Calculated properties

[SevenNet-l3i5 (machine-learned potential)] tetragonal Bi1 Ca1 F1 Se2 (P4/nmm): E_f = -1.72 eV per atom
[DFT-HSE06] monoclinic In1 La2 O6 Sc1 (C2/m): ⟨dNN⟩ (In site, 6-fold coordination) = 2.157 angstrom
[LAK] hexagonal tungsten carbide (P-6m2), under uniaxial strain of +3% in the [11-20] direction, other dimensions fixed: calculated band gap = 0.00 eV; vs lab value: unstrained WC (P-6m2): band gap = 0 eV (a metal, no gap)
[DFT-PBEsol] orthorhombic O8 V2 W1 (Cmm2), +1% biaxial strain parallel to (001): electron band mass = 0.76 m0